Bi2Si3O9 [P63/m], substitutional Fe impurity at the Si site (Fe_{Si}), site fraction 1/6
functional: GW (G0W0@r2SCAN)
calculated HOMO-LUMO gap: 2.378 eV

In2SbBi [I-42d], neutral Bi vacancy, 32-atom cell
functional: HSE06
calculated HOMO-LUMO gap: 0.000 eV